crystal, symmetry, case, method, isotropic ¹³C hyperfine coupling a [MHz], axial ¹³C hyperfine coupling b (A∥ = a + 2b) [MHz], net spin on the atom (in its Voronoi cell) [electrons]
C, "Fd-3m, cubic", "substitutional Pd atom, charge -2, spin 1, about C3v symmetry, nucleus: C with 4 C at 1.52 to 1.55 Å, 3.93 Å from the atom with the most spin, mean of 6 alike", PBEsol on HSE06 geometries, 21.9, 1.48, 0.028
4H-SiC, "P6_3mc, hexagonal", "C–F complex (C_Si–F_C), 4H polytype, charge +2, spin 1/2, on the hexagonal site of Si and the quasi-cubic site of C, about Cs symmetry, nucleus: C with 3 C at 1.56 to 1.57 Å, part of the defect and with the most spin", PBEsol on HSE06 geometries, 54.5, 42.5, 0.403